DFT results

Within MACE-MPA-0 (machine-learned potential), CaSiS3 (Pm-3m) is found to have an energy of formation of -0.79 eV per atom.
ZrPt4S4Se6 (P3m1) was studied in rev-vdW-DF2, where its energy of formation equals -0.63 eV per atom.
Within DFT-LDA, VW4S6Se4 (P3m1) (remark: doubtful: it includes the strain energy of another functional's geometry) is found to have an energy of formation of -0.64 eV per atom.
Within TM, Hf2Zr2NbN5 (R-3m) (remark: doubtful: it includes the strain energy of another functional's geometry) is found to have an energy of formation of -1.74 eV per atom.
Ru2PtAgAl6 (Amm2) was studied in HSE06 hybrid DFT, where its energy of formation equals -0.72 eV per atom.
TaNbS4 (R3m) was studied in r2SCAN+D3(BJ), where its energy of formation equals -1.27 eV per atom.
V5Pd7 (C2/m) was studied in r2SCAN meta-GGA (remark: doubtful: it includes the strain energy of another functional's geometry), where its energy of formation equals -0.21 eV per atom.
FePd8Cu2 (C2/m) was studied in MACE-MPA-0 (machine-learned potential), where its energy of formation equals -0.08 eV per atom.